Computed values

Formula, Symmetry, Method, Remark, Result
lead zinc chloride (PbZnCl4), I4_1/amd, r2SCAN+rVV10, -, mean Bader charge (Pb) 1.40 e; mean Bader charge (Zn) 1.19 e; mean Bader charge (Cl) -0.65 e
RbK3(SO4)2, P-3m1, r²SCAN, -, "electrons per atom (filled shells, Rb 4p) 6.0; band centre from the valence band top (filled shells, Rb 4p) -8.81 eV; electrons per atom (filled shells, K 3p) 6.0; band centre from the valence band top (filled shells, K 3p) -11.57 eV; electrons per atom (filled shells, S 3p) 1.2; band centre from the valence band top (filled shells, S 3p) -5.62 eV"
barium lutetium indium selenide (Ba2LuInSe5), Cmc2_1, r2SCAN+rVV10, -, electron mass (along a) 0.18 m_e; electron mass (along c) 0.29 m_e; electron mass (along b) 0.52 m_e
titanium disilicide (TiSi2), Pnma, r²SCAN, -, mean interband ε2 from 800 to 2500 nm 39
IrSe2, C2/m, r²SCAN, -, mean Bader charge (Ir) 0.22 e; mean Bader charge (Se) -0.11 e
Mg-Cu compound Mg8Cu, I4/mmm, r²SCAN, -, "electrons per atom (filled shells, Cu 3d) 9.9; band centre from the Fermi level (filled shells, Cu 3d) -3.13 eV"
Ru-Rh-Sn compound RuRhSn4, I4/mcm, r²SCAN, -, "electrons per atom (filled shells, Ru 4d) 7.6; band centre from the Fermi level (filled shells, Ru 4d) -2.27 eV; electrons per atom (filled shells, Rh 4d) 8.5; band centre from the Fermi level (filled shells, Rh 4d) -2.47 eV; electrons per atom (filled shells, Sn 5s) 1.4; band centre from the Fermi level (filled shells, Sn 5s) -7.49 eV"
Nb2CTeSe, P3m1, r2SCAN+rVV10, -, states at the Fermi level 0.19 per eV per atom
lithium iridium technetium oxide (Li4IrTcO6), C2, r²SCAN, -, electron density of states mass 8.0 m_e; effective density of conduction states at 300 K 5.7e+20 per cm³; distance to the next conduction band of its spin 1.68 eV; distance to the conduction bottom of the other spin 0.41 eV; hole mass 4.0 m_e; hole density of states mass 5.1 m_e
Ba-Rh-Pd-Ag compound Ba8RhPdAg2, P2/m, r²SCAN, -, field gradient Vzz (Rh) -2.72 ×10²¹ V/m²; field gradient's asymmetry (Rh) 0.25; field gradient Vzz (Pd) -4.10 ×10²¹ V/m²; field gradient's asymmetry (Pd) 0.10; quadrupole coupling size (Pd) 65.5 MHz; highest NQR line (Pd) 19.6 MHz
MnCu3, Pmmn, r2SCAN + SOC, -, spin magnetisation 0.98 T
selenium (Se), Cc, r2SCAN+rVV10, -, electron mass (at 2° from a) 0.51 m_e; electron mass (along b) 0.63 m_e; electron mass (at 2° from the normal to the ab plane) 0.98 m_e
Y8C3O2, C2/m, r²SCAN, -, resistivity times mean free path along worst axis 39.8 ×10⁻¹⁶ Ω m²
barium iron protactinium sulfide (Ba2FePaS5), Cmc2_1, r2SCAN+rVV10, -, mean Bader charge (Ba) 1.48 e; mean Bader charge (Fe) 0.86 e; mean Bader charge (Pa) 2.19 e; mean Bader charge (S) -1.20 e
NaBiGe2Cl8, P-1, r2SCAN+rVV10, -, volume 27.3 Å³ per atom
Ca2CeThAs4, P2/m, r2SCAN+rVV10, -, electron mass (along b) 14 m_e; electron mass (at 2° from [101]) 32 m_e
sodium copper zirconium telluride (NaCuZrTe3), Pnma, r2SCAN+rVV10, -, "electrons per atom (filled shells, Cu 3d) 9.8; band centre from the valence band top (filled shells, Cu 3d) -2.74 eV; electrons per atom (filled shells, Zr 4d) 2.9; band centre from the valence band top (filled shells, Zr 4d) -2.96 eV; electrons per atom (filled shells, Te 5s) 1.8; band centre from the valence band top (filled shells, Te 5s) -11.34 eV"
LuCuSeS, P3m1, HSE, -, theoretical band gap 2.27 eV
Sr2IrNbO6, Fm-3m, r²SCAN, -, theoretical least direct gap with spin-orbit coupling 1.76 eV
C10H10Br6N2O2U, P-1, r2SCAN+rVV10, -, nearest neighbours (U–Br) 2.81 Å
strontium gold germanide (Sr2AuGe2), C2/m, r²SCAN, -, interband ε2 (3 eV) 11; interband ε2 (5 eV) 5.7
CaAsO2Br, P2_1/m, r²SCAN, -, electron density of states mass 4.4 m_e; effective density of conduction states at 300 K 2.3e+20 per cm³; distance to the next conduction band 0.62 eV; hole mass 1.3 m_e; hole density of states mass 1.9 m_e; effective density of valence states at 300 K 6.7e+19 per cm³
Tb5Ga3, I4/mcm, r²SCAN, -, states at the Fermi level per eV per atom of its element (Tb 5d) 0.88; states at the Fermi level per eV per atom of its element (Ga 4s) 0.023; states at the Fermi level per eV per atom of its element (Ga 4p) 0.33
manganese iridium bromide (Mn2IrBr8), C2/m, r2SCAN+U+rVV10, -, "sizes of spin moments (with spin-orbit coupling, Mn) 4.46 μB; sizes of spin moments (with spin-orbit coupling, Ir) 0.31 μB; net spin moment (with spin-orbit coupling) 9.12 μB per formula unit"
potassium bismuth plutonium sulfide (K3Bi2PuS6), C2/m, r2SCAN+rVV10, -, electron mass (along a) 5.5 m_e; electron mass (along b) 22 m_e
Ti6Ir5Cu, Cmmm, r²SCAN, -, mean interband ε2 from 800 to 2500 nm 36
La-Ni-Sn compound La2Ni2Sn, C2/c, r²SCAN, -, energy of formation -0.52 eV per atom
calcium palladium ruthenium oxide (Ca2PdRuO6), C2/m, r²SCAN, "metallic, and in good metals electrons carry most of the heat", bulk over shear modulus 3.23; longitudinal sound speed 6.56 km/s; transverse sound speed 3.07 km/s; mean sound speed 3.46 km/s; Debye temperature 454 K; minimum lattice thermal conductivity 1.4 W/(m K)
copper manganese oxide (Cu2Mn3O8), C2/m, r2SCAN+U shifted to the HSE06 gap, -, refractive index at long wavelengths 2.45; electronic permittivity 6.00; refractive index at 589 nm 2.58; birefringence at long wavelengths 0.167; birefringence at 589 nm 0.213; Abbe number 13
V-Mo-Co compound V5Mo4Co, P4/mmm, r²SCAN, -, states at the Fermi level per eV per atom of its element (V 3d) 0.82; states at the Fermi level per eV per atom of its element (Mo 4d) 0.49; states at the Fermi level per eV per atom of its element (Co 3d) 0.48
Zr3C2Sb, P6_3/mmc, r²SCAN, -, unscreened plasma energy of free electrons 4.70 eV; least unscreened plasma energy over polarisations 3.07 eV; lowest plasmon 18.90 eV; plasmonic quality −ε1/ε2 at 633 nm 0.35; sunlight absorbed by an opaque piece 42 %; daylight through a 10 nm film 34 %
silver copper oxide (AgCu2O4), P-1, r²SCAN, -, volume 12.3 Å³ per atom